Simulation summary

r2SCAN+rVV10 run on amorphous Ta2O5 surface with an OH density of 4.7 nm⁻², reaction C2H5O* + H2 → EtOH + H* at a full inhibitor layer of ethanol (bound by EtOH + OH* → C2H5O* + H2O; 4.7 per nm²), 1.27 nm² surface unit cell (remark: one patch of a glass that a learned potential made; the slab has a lower form) finished: length of the new H-Ta bond in the product = 1.97 Å